surface reaction Ru(PF2)2(PF3)2_ads → Ru(PF2)2(PF3)_ads + PF3_ads over Ru(0001); harmonic transition-state theory on optB88-vdW//rev-vdW-DF2 (remark: the same calculation in rev-vdW-DF2 missed its lab check on barriers); decadic logarithm of the forward rate coefficient in s⁻¹ at 200 °C: 5.4; decadic logarithm of the forward rate coefficient in s⁻¹ at 300 °C: 6.6; decadic logarithm of the forward rate coefficient in s⁻¹ at 400 °C: 7.5
*MoOF2 → *MoOF + *F over Mo(110); harmonic transition-state theory on r²SCAN+rVV10//rev-vdW-DF2 (remark: the same calculation in rev-vdW-DF2 missed its lab check on barriers); decadic logarithm of the forward rate coefficient in s⁻¹ at 200 °C: 7.7; decadic logarithm of the forward rate coefficient in s⁻¹ at 300 °C: 8.6; decadic logarithm of the forward rate coefficient in s⁻¹ at 400 °C: 9.2; log10 of the reverse rate coefficient in s⁻¹ per surface site at 300 °C, for unit coverages of the reacting species: 5.3
the reaction CHCHCHCHCHCO* → CCHCHCHCHCO* + H* on Rh(111); harmonic transition-state theory on RPBE//rev-vdW-DF2; decadic logarithm of the forward rate coefficient in s⁻¹ at 200 °C: 10.2; decadic logarithm of the forward rate coefficient in s⁻¹ at 300 °C: 10.8; decadic logarithm of the forward rate coefficient in s⁻¹ at 400 °C: 11.1; log10 of the reverse rate coefficient in s⁻¹ per surface site at 300 °C, for unit coverages of the reacting species: 8.1
the reaction acac* → CH3C(O)CC(CH3)O* + H* on Ir(211), acac: acetylacetonate; harmonic transition-state theory on RPBE//rev-vdW-DF2; decadic logarithm of the forward rate coefficient in s⁻¹ at 200 °C: 8.8; decadic logarithm of the forward rate coefficient in s⁻¹ at 300 °C: 9.6; decadic logarithm of the forward rate coefficient in s⁻¹ at 400 °C: 10.2; log10 of the reverse rate coefficient in s⁻¹ per surface site at 300 °C, for unit coverages of the reacting species: 4.4